First-principles data

intermediate in the gas-phase ligand metathesis RhCl(PF3)2 + Al(C2H5)3 → Rh(C2H5)(PF3)2 + Al(C2H5)2Cl, singlet spin state, old bonds retained alongside the new by ωB97X-D3(BJ) => Al–Cl distance (bond formed in the reaction) 2.26 angstrom, Mayer bond order (MBO) of the Al–Cl bond created during the reaction 0.64
Al(NH2)Cl2 + NH3 → Al(NH2)2Cl + HCl (gas-phase protonolysis) by ωB97X-D3(BJ) => distance between the Al and Cl atoms of the reacting bond in the first reactant 2.08 angstrom, Mayer bond index for the Al-Cl bond that reacts in the first reactant 1.21, Hirshfeld charge of Al in the first reactant 0.56 e, H–N bond length (reacting bond, second reactant) 1.01 angstrom, Mayer bond order in reactant 2 of the H–N bond involved in the reaction 1.00
reactant complex (RC) for the ligand-exchange reaction CrO2Cl2 + AlI3 → CrO2ClI + AlClI2 in the gas phase, singlet spin state by ωB97X-D3(BJ) => Al–Cl distance (bond formed in the reaction) 4.64 angstrom, Mayer bond order (MBO) of the Al–Cl bond created during the reaction 0.00
post-reaction complex of the ligand exchange MoO(CH3)3Cl + Al(CH3)3 → MoO(CH3)4 + Al(CH3)2Cl in the gas phase, singlet spin state by ωB97X-V => Al–Cl distance (bond formed in the reaction) 2.27 angstrom, Mayer bond order (MBO) of the Al–Cl bond created during the reaction 0.63
the product complex of the gas-phase silylation Al(CH3)2Cl + Si2Cl6 → Al(SiCl3)(CH3)2 + SiCl4, singlet by ωB97X-D3(BJ) => scissile Al–Cl bond distance 2.61 angstrom, MBO of the Al–Cl bond that breaks in the reaction 0.27, interatomic distance for the Si–Si bond that undergoes cleavage 4.54 angstrom, MBO(Si–Si), bond broken by the reaction 0.00, Al–Si distance (bond formed in the reaction) 2.45 angstrom, Mayer bond order (MBO) of the Al–Si bond created during the reaction 0.79
gas-phase ligand exchange between MoO2(CH3)Cl and Al(CH3)3 to form MoO2(CH3)2 and Al(CH3)2Cl by ωB97X-D3(BJ) => Al-Cl bond length in the second product (bond formed by the reaction) 2.11 angstrom, BO_Mayer(Al–Cl) of the new bond in product 2 1.14, Hirshfeld charge at the Al center of the second product 0.58 e